DFT results

Ir2 V1 Zn1 (P4/mmm), +2% (001) biaxial strain, out-of-plane dimension fixed by GGA-PBEsol -> lowest optical phonon at the zone centre (negative if imaginary) 79.16 cm⁻¹
Ag2PdSn (Amm2) by GGA-PBEsol -> volume 17.8 Å³/atom
Cd3Mg2STe4 (Imm2) by r²SCAN -> energy of formation -0.80 eV/atom
cobalt monosilicide (Immm) by GGA-PBEsol -> density of states within about 0.2 eV of the Fermi level 0.567 states/eV per atom, mean Fermi velocity 2.873 10⁵ m/s
Al1 Nb1 O6 Pb1 Sr1 (F$\bar{4}$3m) by HSE (remark: doubtful: the cell and its end members may not have kept one structure) -> energy of mixing from Sr2AlNbO6 and Pb2AlNbO6 in the Fm-3m structure -0.470 meV/atom
As2 Ga1 In2 Sb1 (P$\bar{3}$m1), sheared by +1.12% between the [0001] and [1$\bar{1}$00] axes by r²SCAN (remark: doubtful: differences from other cells or methods may come from unequal k-meshes, smearings or other settings) -> Drude plasma energy (mean over directions) 5.968 eV, resistivity times mean free path, ρλ (mean over directions) 13.82 10⁻¹⁶ Ω m²
C1 Si1 Sn1 (P$\bar{3}$m1) by GGA-PBEsol (remark: without LO-TO splitting) -> top optical phonon 829 cm-1
Be8 O7 Se1 (P3m1) by GGA-PBEsol -> mean electronic relative permittivity 3.762, mean lattice thermal conductivity at 300 K 20.58 W/(m K), lattice thermal conductivity across the c axis at 300 K 18.43 W/(m K), lattice thermal conductivity along the c axis at 300 K 24.89 W/(m K), mean lattice thermal conductivity at 300 K with a single isotope of each element 21.19 W/(m K), long-wavelength refractive index (mean over directions) 1.940